Computed values

Formula; Space group; Case; Method; Result; experimental value
Fe2VO5; No. 15; -; r2SCAN+U; density 4.10 g/cm³; -
CeNiSi2; Cmcm; -; PBE; average volume per atom 17.0 Å3/atom; -
TlBaBiSnTe5; Cmc21; share: 15; HSE06 with 15% exact exchange; HSE06 band gap with 15% exact exchange 0.14 eV; -
ZrNi4Zn; No. 216; -; r2SCAN; formation energy -0.40 eV/atom; -
SiP2 (silicon diphosphide); No. 26; -; a learned potential, Reuss's bound at 300 K, on a structure that the potential relaxed and DFT didn't; KR (300 K, MLIP) 24 GPa; SiP2 (phase not stated): bulk modulus 128.4 GPa (298 K)
CoS (cobaltous sulfide); No. 186; -; r2SCAN; "density 4.22 g/cm³; formation energy with respect to competing phases 23 meV/atom; cohesive energy 4.33 eV/atom"; "CoS (P63/mmc): cohesive energy 4.1 eV per atom; CoS (phase not stated): density 5.45 g/cm³ (described as amorphous powder)"
TaW5BeGe; No. 25; -; r2SCAN; average volume per atom 15.1 Å3/atom; -
1T-HfS2; P-3m1; -; vdW-DF3-opt2; magnetic moment per atom 0.00 μB per atom; -